{"compound": "amorphous mixed oxide of indium, gallium and zinc in the atomic proportions 2:1:1", "system": "O atom (bonded to 1 In, 1 Ga and 1 Zn at 1.92 to 2.08 Å), defect-free, melt-quenched sample 3", "method": "LAK on r2SCAN geometries", "remark": "such values missed their lab check; a learned potential made the glass", "quadrupole coupling C_Q of ¹⁷O [MHz]": 4.14}
{"compound": "low-density a-InGaZnO4 model with ρ = 4.75 g·cm⁻³", "system": "O atom (neighbours Ga at 1.84 Å (which has 3 O), In at 2.14 Å (5 O), In at 2.17 Å (5 O); 2.83 Å from the defect) at interstitial H (charge -1; as H on metal; nearest metals Ga at 1.6 Å, Zn at 2.1 Å, Ga at 3.2 Å, Zn at 3.4 Å and In at 3.7 Å)", "method": "LAK on r2SCAN geometries", "remark": "such values missed their lab check; a learned potential made the glass; usually not the lowest form at this charge; the sign means little, as η is near 1", "quadrupole coupling C_Q of ¹⁷O [MHz]": 3.83, "field-gradient asymmetry η": 0.90}
{"compound": "amorphous mixed oxide of indium, gallium and zinc in the atomic proportions 10:1:1", "system": "O atom (bonded to 4 In; 2.98 Å from the defect) at an O vacancy (charge +2; the missing O was bonded to 3 In and 1 Zn; nearest metals Zn at 2.1 Å, In at 2.2 Å, In at 2.3 Å, In at 2.3 Å and Ga at 3.4 Å)", "method": "r2SCAN meta-GGA", "remark": "such values missed their lab check; a learned potential made the glass", "quadrupole coupling C_Q of ¹⁷O [MHz]": -1.91, "field-gradient asymmetry η": 0.17}
{"compound": "amorphous mixed oxide of indium, gallium and zinc in the atomic proportions 1:3:6", "system": "O atom (bonded to 1 In, 1 Ga and 2 Zn; 3.67 Å from the defect) at an O vacancy (charge +2; the missing O was bonded to 2 Ga and 1 Zn; nearest metals Ga at 1.8 Å, Zn at 2.0 Å, Ga at 2.7 Å, Zn at 3.0 Å and Zn at 3.5 Å)", "method": "LAK on r2SCAN geometries", "remark": "such values missed their lab check; a learned potential made the glass; includes a lasting rearrangement of the glass", "quadrupole coupling C_Q of ¹⁷O [MHz]": 2.13}
{"compound": "amorphous mixed oxide of indium, gallium and zinc in the atomic proportions 1:3:2", "system": "O atom (bonded to 2 Ga and 1 Zn; 2.74 Å from the defect) at interstitial H (charge -1; as H on metal; nearest metals In at 1.8 Å, Zn at 2.0 Å, In at 2.8 Å, Ga at 2.9 Å and Zn at 3.2 Å)", "method": "r2SCAN meta-GGA", "remark": "such values missed their lab check; a learned potential made the glass; usually not the lowest form at this charge", "quadrupole coupling C_Q of ¹⁷O [MHz]": -5.04, "field-gradient asymmetry η": 0.73}
{"compound": "amorphous mixed oxide of indium, gallium and zinc in the atomic proportions 2:2:1", "system": "O atom (bonded to 2 In and 2 Zn at 1.97 to 2.27 Å), defect-free, melt-quenched sample 1", "method": "r2SCAN with semicore states", "remark": "such values missed their lab check; a learned potential made the glass", "quadrupole coupling C_Q of ¹⁷O [MHz]": -1.52}
{"compound": "amorphous In-Zn-O with In:Zn = 1:3", "system": "O atom (bonded to 1 In and 3 Zn at 1.92 to 2.18 Å), defect-free, melt-quenched sample 1", "method": "LAK on r2SCAN geometries", "remark": "such values missed their lab check; a learned potential made the glass", "quadrupole coupling C_Q of ¹⁷O [MHz]": 3.30}
{"compound": "amorphous Ga2O3 (a-Ga2O3)", "system": "O atom (bonded to 3 Ga; 3.20 Å from the defect) at interstitial H (charge -1; as a hydroxyl; nearest metals Ga at 2.4 Å, Ga at 2.4 Å, Ga at 2.8 Å, Ga at 3.0 Å and Ga at 3.3 Å)", "method": "HSE06 on r2SCAN geometries", "remark": "such values missed their lab check; a learned potential made the glass; metals trap two of the electrons, and in HSE06 such forms are almost never as stable as charge +1; includes a lasting rearrangement of the glass", "quadrupole coupling C_Q of ¹⁷O [MHz]": 5.64}
{"compound": "amorphous Ga-Zn oxide (Ga:Zn = 1:2)", "system": "O atom (bonded to 2 Ga and 2 Zn; 3.39 Å from the defect) (the lower in coupling of 2 such) at an O vacancy holding one H (charge -1; as H on metal; the missing O was bonded to 2 Ga and 1 Zn; nearest metals Ga at 1.6 Å, Ga at 1.7 Å, Zn at 2.1 Å, Zn at 2.6 Å and Zn at 3.5 Å)", "method": "HSE06 on r2SCAN geometries", "remark": "such values missed their lab check; a learned potential made the glass; metals trap two of the electrons, and in HSE06 such forms are almost never as stable as charge +1", "quadrupole coupling C_Q of ¹⁷O [MHz]": -1.93}
{"compound": "amorphous mixed oxide of indium, gallium and zinc in the atomic proportions 3:1:2", "system": "O atom (bonded to 2 In, 1 Ga and 1 Zn; 3.39 Å from the defect) at an O vacancy (charge +2; the missing O was bonded to 2 In and 1 Ga; nearest metals Ga at 2.4 Å, In at 2.6 Å, Ga at 3.2 Å, In at 3.3 Å and Zn at 3.4 Å)", "method": "r2SCAN meta-GGA", "remark": "such values missed their lab check; a learned potential made the glass", "quadrupole coupling C_Q of ¹⁷O [MHz]": -1.56, "field-gradient asymmetry η": 0.16}
{"compound": "amorphous mixed oxide of indium, gallium and zinc in the atomic proportions 5:1:3", "system": "O atom (bonded to 2 In and 1 Ga at 1.82 to 2.13 Å), defect-free, melt-quenched sample 4", "method": "r2SCAN meta-GGA", "remark": "such values missed their lab check; a learned potential made the glass", "quadrupole coupling C_Q of ¹⁷O [MHz]": 5.49, "field-gradient asymmetry η": 0.48}
{"compound": "amorphous mixed oxide of indium, gallium and zinc in the atomic proportions 1:1:4", "system": "O atom (bonded to 1 In, 1 Ga and 1 Zn; 2.95 Å from the defect) at interstitial H (charge -1; as H on metal; nearest metals In at 1.8 Å, In at 2.0 Å, Zn at 3.0 Å, Zn at 3.0 Å and Zn at 3.2 Å)", "method": "r2SCAN meta-GGA", "remark": "such values missed their lab check; a learned potential made the glass; usually not the lowest form at this charge; includes a lasting rearrangement of the glass", "quadrupole coupling C_Q of ¹⁷O [MHz]": 5.08, "field-gradient asymmetry η": 0.46}